Simulation summary

ordered W0.5Mo0.5Se2, atomically thin sheet
functional: LAK
electron affinity χ: 3.62 eV

ScSbSeTe2, atomically thin sheet
functional: HSE06
remark: doubtful
electron affinity χ: 4.77 eV

ordered GaSe0.5S0.5, atomically thin sheet, +4.5% in-plane biaxial strain
functional: GGA-PBEsol
remark: doubtful
electron affinity χ: 4.43 eV

GeBi2Te4, sheet, +1% uniaxial strain in its plane, at right angles to a shortest lattice vector
functional: GGA-PBEsol
remark: doubtful
electron affinity χ: 4.47 eV

Hf2TiSnS8, sheet
functional: HSE06
electron affinity χ: 5.51 eV

InSbSe3, sheet, on the lattice of BiSbSe3
functional: HSE06
remark: doubtful
electron affinity χ: 4.62 eV

BiSbTe3, atomically thin sheet
functional: HSE03
remark: doubtful
electron affinity χ: 4.45 eV

ordered GeS0.5Se0.5, atomically thin sheet, +1% in-plane uniaxial strain perpendicular to the shortest lattice vector
functional: LDA
electron affinity χ: 3.57 eV

CoNiBr4, atomically thin sheet, +2.25% in-plane biaxial strain
functional: HSE06
electron affinity χ: 4.67 eV

W2MoS4Se2, sheet, +4% biaxial strain in its plane
functional: RPBE
remark: doubtful
electron affinity χ: 4.57 eV

PtO2, atomically thin sheet
functional: optB88-vdW
electron affinity χ: 5.75 eV

W3MoS7Te, atomically thin sheet, +2.4% in-plane biaxial strain
functional: PW91
remark: doubtful
electron affinity χ: 4.14 eV

ThTe3, atomically thin sheet
functional: GGA-PBEsol
electron affinity χ: 4.97 eV

ZrNBr, atomically thin sheet, -1% in-plane biaxial strain
functional: HSE06@PBE
electron affinity χ: 3.66 eV

GaTe, atomically thin sheet, +0.75% in-plane biaxial strain
functional: GGA-PBE
electron affinity χ: 3.90 eV

SnGeSeTe, sheet, +1.6% uniaxial strain along a shortest lattice vector, other dimensions held
functional: rSCAN
remark: doubtful
electron affinity χ: 3.29 eV